Computed values

Formula, Symmetry, Functional, Result
triclinic Al2CuZn2Te6, P1, PET-OMat-S (machine-learned potential), bulk modulus B_0 31 GPa
monoclinic Hg3Zn5Be2Te10, Pm, DFT-PBEsol, cell volume per atom 28.6 A^3/atom